Computed values

| Compound | Space group | System | Method | Result |
|---|---|---|---|---|
| Ta$_3$WC$_4$ | P2/m, #10 | - | LDA | electronic DOS in a window of about ±0.4 eV centered on the Fermi energy 0.332 states/eV per atom; energy measured from that of the C2/m ordering with an unlike-pair fraction of 42% 0.654 meV/atom |
| SnSi5C4Ge2 | P3m1 | +1% biaxial strain in the (10-10) plane | GGA-PBE | electronic DOS in a window of about ±0.4 eV centered on the Fermi energy 0.170 states/eV per atom; energy relative to the unstrained structure 2.551 meV/atom; average of the two in-plane principal stresses (tension taken as positive) 2.752 GPa |
| TaW$_3$S$_8$ | P$\bar{6}$m2, #187 | - | r²SCAN+D3(BJ) | electronic DOS in a window of about ±0.4 eV centered on the Fermi energy 0.165 states/eV per atom |
| Sb$_{10}$Te$_3$ | R$\bar{3}$m, #166 | - | GGA-PBE | electronic DOS in a window of about ±0.4 eV centered on the Fermi energy 0.192 states/eV per atom |
| FeCd13 | C2/m | +3% uniaxial strain along [010] | GGA-PBEsol | electronic DOS in a window of about ±0.4 eV centered on the Fermi energy 0.397 states/eV per atom; spin polarization around the Fermi energy -21.20 %; largest atomic spin magnetic moment 2.208 μB; stress along the uniaxial loading direction (positive for tension) 0.620 GPa |
| TiV2NbO8 | Pmmm | - | r²SCAN | electronic DOS in a window of about ±0.4 eV centered on the Fermi energy 0.360 states/eV per atom; spin polarization around the Fermi energy 86.69 %; largest atomic spin magnetic moment 1.466 μB |
| Si3C2Ge | P3m1 | at 3 GPa | rev-vdW-DF2 | electronic DOS in a window of about ±0.4 eV centered on the Fermi energy 0.215 states/eV per atom |
| CuZnCr$_4$O$_8$ | I$\bar{4}$m2, #119 | +3.6% biaxial strain in the (100) plane | LDA | electronic DOS in a window of about ±0.4 eV centered on the Fermi energy 0.364 states/eV per atom; spin polarization around the Fermi energy -13.45 %; largest atomic spin magnetic moment 2.575 μB |
| ZrPtS$_2$Se$_2$ | P$\bar{3}$m1, #164 | +4.5% shear strain between [1-100] and [11-20] | optB88-vdW | electronic DOS in a window of about ±0.4 eV centered on the Fermi energy 0.154 states/eV per atom |
| MnFeNi$_6$ | Cmmm, #65 | +1.5% biaxial strain in the (001) plane | GGA-PBEsol | electronic DOS in a window of about ±0.4 eV centered on the Fermi energy 0.847 states/eV per atom; spin polarization around the Fermi energy -20.26 %; largest atomic spin magnetic moment 3.149 μB; energy relative to the unstrained structure 3.936 meV/atom; average of the two in-plane principal stresses (tension taken as positive) 3.821 GPa |
| Ti7Ag3Al4 | P4mm | on the lattice of Ti7Cu3Al4 | GGA-PBEsol | electronic DOS in a window of about ±0.4 eV centered on the Fermi energy 0.934 states/eV per atom |
| PbSi$_5$Ge$_4$C$_2$ | Cm, #8 | +0.5% biaxial strain in the (001) plane | LDA | electronic DOS in a window of about ±0.4 eV centered on the Fermi energy 0.114 states/eV per atom |